Calculations on a neutral vacant S site (next to 3 Sn) in TiSn₃S₈ [R-3m, #166] (24-atom cell, from the pure elements) with DFT (PBE) yield a defect formation energy of 0.7 eV.
Calculations on a neutral Y interstitial in NaLiY2Se4 [C2/m] (32-atom cell, from the pure elements) with DFT (PBEsol) yield a defect formation energy of -0.6 eV.
Calculations on a neutral vacant Cd site in chalcopyrite cadmium germanium arsenide (32-atom cell, from the pure elements) with PBE+D3(BJ) (remark: doubtful: it includes the strain energy of another functional's geometry) yield a defect formation energy of 1.9 eV.
Calculations on a neutral O vacancy (next to 1 Ti and 2 Zr) in ZrTiO4 [Pmc21] (24-atom cell, from the pure elements) with optB86b-vdW (remark: doubtful: it includes the strain energy of another functional's geometry) yield a defect formation energy of 5.8 eV.
With DFT (PBE), we obtain for a neutral Ag-on-Al antisite in AgAl [R-3m] (32-atom cell, Al-rich) a defect formation energy of 0.0 eV.
Calculations on a neutral Sb-on-Te antisite (3-fold site) in a sheet of Sb2Te3 (under -2% of biaxial strain in its plane, 45-atom cell, Sb-rich) with PET-OMat-S+D3(BJ) (machine-learned potential) yield a defect formation energy of 0.6 eV.
With PET-OMat-S (machine-learned potential), we obtain for a neutral vacant B site in Mo₂CB [R-3m, #166] (28-atom cell, from the pure elements) a defect formation energy of -0.3 eV.
With PET-OMAD-S (machine-learned potential), we obtain for a neutral vacant Au site (next to 9 Au and 3 Sb) in Au₅Sb [R32, #155] (24-atom cell, Sb-rich) a defect formation energy of 0.3 eV.
With PET-OMat-S (machine-learned potential), we obtain for a neutral vacant Zn site (site 1 of 2) in Zn₂GaAl₃O₈ [P1, #1] (28-atom cell, from the pure elements) a defect formation energy of 5.5 eV.
Calculations on neutral interstitial Cu in CuAg₇O₄ [R-3m, #166] (24-atom cell, from the pure elements) with MACE-MPA-0 (machine-learned potential) yield a defect formation energy of 0.4 eV.
With PBE+D3(BJ), we obtain for a neutral vacant Se site (site 2 of 3) in MoSSe [Cm, #8] (27-atom cell, from the pure elements) a defect formation energy of 2.8 eV.
Calculations on a neutral vacant Zr site in B1 zirconium nitride (32-atom cell, N-rich) with PBEsol+D3(BJ)-ATM (remark: doubtful) yield a defect formation energy of 0.1 eV.
With r2SCAN+D3(BJ), we obtain for a neutral vacant S site (next to 1 Mo and 2 W) in ordered W₀.₅Mo₀.₅S₂ [Pmma, #51] (24-atom cell, from the pure elements) a defect formation energy of 3.5 eV.
Calculations on neutral interstitial Nb in ScPb₂NbO₆ [Amm2, #38] (30-atom cell, from the pure elements) with DFT (PBE) (remark: doubtful: it includes the strain energy of another functional's geometry) yield a defect formation energy of 4.4 eV.
Calculations on a neutral vacant Ga site (site 1 of 2) in Ga₂AlAs₃ [P2₁, #4] (24-atom cell, from the pure elements) with DFT (PBEsol) (remark: doubtful) yield a defect formation energy of 3.2 eV.
With DFT (PBEsol), we obtain for a neutral vacant Ga site (site 1 of 2) in monoclinic gallium(III) selenide (30-atom cell, Ga-rich) a defect formation energy of 2.9 eV.
Calculations on a neutral Te-on-Se antisite in Zn3SeTe2 [P3m1] (24-atom cell, from the pure elements) with r2SCAN meta-GGA yield a defect formation energy of 0.4 eV.
Calculations on a neutral Al-on-Ti antisite (site 2 of 4) in Ti4TaNb2Al9 [Pmmm] (32-atom cell, from the pure elements) with PET-OMat-S (machine-learned potential) yield a defect formation energy of 0.1 eV.
With DFT (PBEsol), we obtain for a neutral vacant Al site (next to 1 As and 3 P) in ordered AlP₀.₅As₀.₅ [R3m, #160] (28-atom cell, from the pure elements) (remark: doubtful) a defect formation energy of 4.9 eV.
Calculations on neutral Al on the Zn site in Zn₂Ga₃AlO₈ [R-3m, #166] (28-atom cell, from the pure elements) with DFT (PBEsol) yield a defect formation energy of -1.1 eV.
With r2SCAN meta-GGA, we obtain for a neutral O vacancy (site 6 of 7) in Mg2Zn5O7 [R3m] (42-atom cell, from the pure elements) a defect formation energy of 4.7 eV.
With r2SCAN+D3(BJ), we obtain for a neutral vacant N site (next to 2 Ti and 4 Zr) in ZrTi₂N₃ [I4/mmm, #139] (30-atom cell, from the pure elements) a defect formation energy of 3.5 eV.
With PET-OMat-S (machine-learned potential), we obtain for a neutral N vacancy (site 4 of 6) in Y3Sc5N8 [Pmm2] (32-atom cell, from the pure elements) a defect formation energy of 3.3 eV.
With revPBE, we obtain for neutral In on the Ag site (site 1 of 4) in Ag₆InSn [Pmm2, #25] (32-atom cell, from the pure elements) (remark: doubtful: it includes the strain energy of another functional's geometry) a defect formation energy of -0.1 eV.
With r2SCAN+D3(BJ)-ATM, we obtain for neutral P on the Al site (site 2 of 2) in ordered Ga₀.₂Al₀.₈P [Imm2, #44] (30-atom cell, from the pure elements) (remark: doubtful: it includes the strain energy of another functional's geometry) a defect formation energy of 3.5 eV.
With r2SCAN meta-GGA, we obtain for a neutral vacant P site in Y₂PF₃ [Cmmm, #65] (24-atom cell, from the pure elements) a defect formation energy of 3.8 eV.
With AM05, we obtain for a neutral vacant Sc site in rock-salt scandium nitride [Fm-3m, #225] (32-atom cell, N-rich) (remark: doubtful: it includes the strain energy of another functional's geometry) a defect formation energy of 5.6 eV.
Calculations on a neutral vacant Hf site in CaHfNi₂C₂ [P-4m2, #115] (24-atom cell, from the pure elements) with DFT-LDA yield a defect formation energy of 6.0 eV.
Calculations on a neutral S vacancy (next to 3 W) in WVS4 [P-6m2] (24-atom cell, from the pure elements) with SevenNet-l3i5 (machine-learned potential) (remark: doubtful: it includes the strain energy of another functional's geometry) yield a defect formation energy of 2.7 eV.
With vdW-DF-cx, we obtain for a neutral Bi interstitial in hexagonal Na3Bi [P63/mmc] (24-atom cell, Bi-rich) (remark: doubtful: it includes the strain energy of another functional's geometry) a defect formation energy of 0.9 eV.
Calculations on a neutral vacant Se site (site 2 of 7) in ordered MoS₀.₂₅Se₁.₇₅ [Pm, #6] (24-atom cell, from the pure elements) with PBE+D3(BJ) yield a defect formation energy of 3.1 eV.
With PET-MAD-S 1.6 (machine-learned potential), we obtain for a neutral Se vacancy (next to 3 Zr) in HfZrSe2Te2 [P3m1] (24-atom cell, from the pure elements) (remark: doubtful: it includes the strain energy of another functional's geometry) a defect formation energy of 3.7 eV.